A manganese interstitial (Mn(i)) in 3C-SiC (F-43m, cubic) was studied in hybrid DFT (HSE06), where its nearest-neighbor Mn-C distance (charge state 0) equals 1.91 angstrom.